Formula, Case, Functional, Remark, Average QTAIM charge of the O atoms directly bonded to it before the impulse [e]
"a-HfO₂ with OH at 6.7 per nm², then chlorine-substituted (Cl for OH, 3.3 per nm²)", "recoil ejection of HfCl2 from the surface, HfCl₂ kicked as a unit along the outward surface normal, shared ligands included, bound by 5 Hf-O and 2 Cl-Hf bonds, Hf 3.39 Å below the topmost atom, 1.19 nm² supercell, T = 0 K", r²SCAN, a learned potential made the glass, -1.32